r2SCAN ΔSCF on r2SCAN+rVV10 geometries gives a surface Ni atom (bonded to 4 Si, and to N of the adsorbate; 0.3 Å above the adsorbate-free surface's top heavy atom) beside reacted Ta(NMe2)5 (split into C8H24N4Ta (on Ni and Si) and C2H6N (on Ni and Si)) on clean NiSi(010) slab (Miller indices referred to the Pnma cell with b shortest) (surface coverage 0.44 nm⁻²) (remark: its lab check passed, but had no case like this; the thin slab distorts; the surface is metastable, as it has a lower form; its calibration, in a metal, may not carry over; other products may be lower) a core-level Ni 2p3/2 binding energy (from the Fermi level, calibrated to one measured line) of 852.82 eV. RPBE ΔSCF on r2SCAN+rVV10 geometries predicts that a surface Ni atom (bonded to 6 Al and 4 Ni, and to W of the adsorbate; 0.2 Å below the adsorbate-free surface's top heavy atom) beside intact adsorbed WOCl4 on clean NiAl(110) (surface coverage 1.08 nm⁻²) (remark: its lab check passed, but had no case like this; partly dissociated, with a bond stretched by over 18%) has a core-level Ni 2p3/2 binding energy (from the Fermi level, calibrated to one measured line) of 853.02 eV and a core-level Ni 2p3/2 binding-energy shift (relative to the substrate's own line) of 0.15 eV.